{"formula": "ordered CuCl0.25I0.75", "sg": "No. 8", "case": "under an applied pressure of 2 GPa", "xc": "PBEsol", "effective mass of electrons [mₑ]": 0.18}
{"formula": "Ge3C", "sg": "P3m1", "case": "-2.4% uniaxial strain along [11-20]", "xc": "GFN1-xTB (tight binding)", "calculated band gap [eV]": 0.00}
{"formula": "magnesium zinc hafnium selenide MgZnHfSe4", "sg": "No. 12", "xc": "SevenNet-0 (machine-learned potential)", "remark": "without LO-TO splitting", "maximum zone-center phonon frequency (no LO-TO splitting) [cm⁻¹]": 326}
{"formula": "ordered PbS0.25Se0.75", "sg": "No. 123", "case": "-1.5% uniaxial strain parallel to [001]", "xc": "PBEsol", "remark": "without LO-TO splitting", "maximum zone-center phonon frequency (no LO-TO splitting) [cm⁻¹]": 188}